Calculated properties

| crystal | case | theory | remark | result |
|---|---|---|---|---|
| AgCl(100) facet | top Ag atom (originally bonded to 4 Cl) carrying 2 NH3, 1.81 nm² cell | r2SCAN+rVV10 | a state is an ion pair, not a neutral adsorbed molecule; a state may be metastable; the whole slab distorted, so it may not be the real surface | Ag Bader charge 0.53 e; total ligand charge by Bader partitioning 0.32 e; outward atomic displacement of Ag 2.40 angstrom; CN of Ag to the surface (remaining bonds, excluding ligands) 0.0 |
| rutile (titania) | silver incorporated on the titanium sublattice | r²SCAN | - | silver Bader net charge at a total defect charge of +1 1.64 e; silver Bader net charge at a total defect charge of 0 1.51 e; silver Bader net charge at a total defect charge of -2 1.15 e; silver Bader net charge at a total defect charge of -3 0.87 e |